Computed values

At the SevenNet-l3i5 (machine-learned potential) level, As2 Ca3 O8 (#166) shows an energy of formation of -2.23 eV/atom. In the lab, As2 Ca3 O8 (R3c) shows a formation enthalpy of -3330.5 kJ/mol (298 K).
According to TPSS, Hf substituting for Nb in AlB2-type NbB2 (P6/mmm) (under +1.2% of biaxial strain in the (0001) plane, 1 in 8) (remark: doubtful: it includes the strain energy of another functional's geometry) has a substitution energy of -1.11 eV.
According to PBE+D3(BJ), the (001) surface of rock-salt KCl (Fm-3m) (15.6 Å film) has an electron affinity of 1.15 eV. Experiment gives KCl (Fm-3m) an electron affinity of 0.413 eV.
At the DFT-PBEsol level, L12 Ni$_3$Fe shows a density of states within about 0.4 eV of the Fermi level of 0.869 states/eV per atom, a spin polarisation near the Fermi level of -57.80 % and a largest spin moment on one atom of 2.833 μB. Experiment gives it an ordered moment of 3 μB (for Fe, ordered alloy, approximate value, neutron scattering).
According to DFT-PBE, Pd on the Co site (Pd$_{Co}$) in CsCl-type CoFe (12.5% Pd doping) has a net spin moment of the cell of 35.15 μB and a largest spin moment on one atom of 2.808 μB.
At the DFT-PBEsol level, a (010) film of TiGe2 (about 11 Å thick) shows a density of states within about 0.2 eV of the Fermi level of 0.523 states/eV per atom.
According to DFT-PBEsol, a neutral As interstitial in InGaAsSb (Pmm2) (32-atom cell) has a largest shift of a host atom of 1.238 Å.
According to PET-MAD-S 1.6 (machine-learned potential), ordered InSb$_{0.25}$P$_{0.75}$ (#215) has a longitudinal speed of sound in a polycrystal of 4.324 km/s, a transverse speed of sound in a polycrystal of 2.300 km/s and an elastic Debye temperature of 252.5 K.